Calculated properties

Compound & System & Functional & Remark & log10 k at 100 °C (high-pressure limit, k in cm³ molecule⁻¹ s⁻¹) & log10 k at 200 °C (high-pressure limit, k in cm³ molecule⁻¹ s⁻¹) & log10 k at 300 °C (high-pressure limit, k in cm³ molecule⁻¹ s⁻¹) & log10 k at 400 °C (high-pressure limit, k in cm³ molecule⁻¹ s⁻¹) \\
\hline
silyl-transfer reaction HfF$_{4}$ + SiH$_{2}$Cl$_{2}$ → Hf(SiHCl$_{2}$)F$_{3}$ + HF in the gas phase & - & transition-state theory with Eckart tunneling on r2SCAN-D4//ωB97X-D3(BJ) & not checked against measurements & -40.7 & -34.9 & -31.2 & -28.6 \\
gas-phase reaction HfI4 + SiH3OH → Hf(OSiH3)I3 + HI & second reactant: a molecular model of a lone silanol, in its smallest model; surface modeled: silica & transition-state theory with Eckart tunneling on CCSD(T)//ωB97X-D3(BJ) & not checked against measurements; its basis overbinds saddles with such heavy atoms, so the barrier is probably too low & -14.1 & -14.1 & -14.1 & -14.1 \\
the gas-phase abstraction WCl6 + CH3 → WCl5 + CH3Cl & - & transition-state theory with Eckart tunneling on r2SCAN-D4//ωB97X-D3(BJ) & not checked against measurements; overstated, as the saddle lies below the reactants; strong spin-orbit coupling is left out & -10.0 & -10.2 & -10.3 & -10.4 \\
gas-phase reaction SiCl3(CH2CH2CH3) + SiH3OH → SiCl2(OSiH3)(CH2CH2CH3) + HCl & second reactant: a molecular model of a lone silanol, in its smallest model; surface modeled: silica & transition-state theory with Eckart tunneling on PW6B95-D3(BJ)//ωB97X-D3(BJ) & not checked against measurements; part of the path wasn't followed, so the barrier may be higher & -24.1 & -22.3 & -21.1 & -20.2 \\